[DD-RSH-CAM] orthorhombic NaRhZrO4 (Imma, no. 74), O vacancy (VO), site 8h at 0 0.05 0.25: (+/0) charge transition level above the VBM = 1.55 eV, (+/0) charge transition level below the CBM = 3.19 eV, (0/-) charge transition level above the VBM = 2.51 eV, (0/-) charge transition level below the CBM = 2.23 eV, (-/2-) charge transition level above the VBM = 3.84 eV, (-/2-) charge transition level below the CBM = 0.90 eV
[HSE06] monoclinic ZrO2 (P2_1/c, no. 14), Y–F complex (YZr–FO): (+/0) charge transition level above the VBM = 0.27 eV, (+/0) charge transition level below the CBM = 4.94 eV, (0/-) charge transition level above the VBM = 5.18 eV, (0/-) charge transition level below the CBM = 0.03 eV
[DD-RSH-CAM] gamma-TeO2, Nb atom occupying a Te lattice site (NbTe): (+/-) charge transition level above the VBM = 3.13 eV, (+/-) charge transition level below the CBM = 2.04 eV
[HSE06] Ge2SiAs3 (C2/m), Te on As's site, site 4i at 0.34 0 0.95: (+/0) charge transition level above the VBM = 1.06 eV, (+/0) charge transition level below the CBM = 0.04 eV
[HSE06] monoclinic InGaZnO4 (P2/m, no. 10), vacancy–Li complex (VIn–LiZn), an ordered alloy (remark: the host may rearrange around Li_Zn–v_In(-1); Li_Zn–v_In can rearrange into a lower defect): (-/3-) charge transition level above the VBM = 1.73 eV, (-/3-) charge transition level below the CBM = 1.25 eV
[HSE06] cristobalite-type BAsO4, F atom occupying an O lattice site (FO): (+/-) charge transition level above the VBM = 3.98 eV, (+/-) charge transition level below the CBM = 2.88 eV
[r2SCAN+rVV10 with HSE06 band edges] orthorhombic La2MgZnTe5 (Cmc2_1, no. 36), La vacancy (VLa), site 4a at 0 0.11 0 (remark: further charges may be stable): (+/-) charge transition level above the VBM = 0.04 eV, (+/-) charge transition level below the CBM = 1.34 eV, (-/2-) charge transition level above the VBM = 0.47 eV, (-/2-) charge transition level below the CBM = 0.90 eV, (2-/3-) charge transition level above the VBM = 0.59 eV, (2-/3-) charge transition level below the CBM = 0.78 eV
[HSE06] tetragonal AgCuAl2Te4 (I-42m, no. 121), H interstitial defect (H_i): (+/-) charge transition level above the VBM = 0.45 eV, (+/-) charge transition level below the CBM = 1.04 eV
[HSE06] monoclinic InSb2S4Cl (C2/m, no. 12), Sb on the In site (SbIn) (remark: further charges may be stable): (2+/0) charge transition level above the VBM = 0.62 eV, (2+/0) charge transition level below the CBM = 1.58 eV
[r2SCAN with HSE06 band edges] orthorhombic BaLa2O4 (Pnma, no. 62), Zr atom occupying a La lattice site (ZrLa), site 4c at 0.07 0.25 0.89: (+/0) charge transition level above the VBM = 4.53 eV, (+/0) charge transition level below the CBM = 0.01 eV
[r2SCAN with HSE06 band edges] monoclinic YCuSe2 (C2/m, no. 12), Zr atom occupying an Y lattice site (ZrY): (+/0) charge transition level above the VBM = 1.28 eV, (+/0) charge transition level below the CBM = 0.69 eV
[r2SCAN with HSE06 band edges] rhombohedral K2Zr(BO3)2 (R-3m, no. 166), K vacancy (VK) (remark: further charges may be stable): (0/-) charge transition level above the VBM = 0.89 eV, (0/-) charge transition level below the CBM = 4.41 eV
[r2SCAN with HSE06 band edges] Ca2P2S6 (P21/c), N on S's site, site 4e at 0.08 0.19 0.93: (+/0) charge transition level above the VBM = 0.78 eV, (+/0) charge transition level below the CBM = 3.44 eV, (0/-) charge transition level above the VBM = 1.14 eV, (0/-) charge transition level below the CBM = 3.09 eV
[r2SCAN with HSE06 band edges] defect chalcopyrite ZnGa2Se4 (I-4, no. 82), Zn on the Ga site (ZnGa), site 2b at 0 0 0.5 (remark: further charges may be stable): (0/-) charge transition level above the VBM = 0.49 eV, (0/-) charge transition level below the CBM = 2.03 eV
[HSE06] monoclinic HfO2, H–W complex (H_i–W_Hf): (3+/2+) charge transition level above the VBM = 2.61 eV, (3+/2+) charge transition level below the CBM = 3.08 eV, (2+/+) charge transition level above the VBM = 3.25 eV, (2+/+) charge transition level below the CBM = 2.43 eV, (+/0) charge transition level above the VBM = 3.44 eV, (+/0) charge transition level below the CBM = 2.24 eV
[HSE06] KNb3O8 (Cmcm), Mo on Nb's site, site 8f at 0 0.37 0.06: (+/0) charge transition level above the VBM = 2.99 eV, (+/0) charge transition level below the CBM = 1.13 eV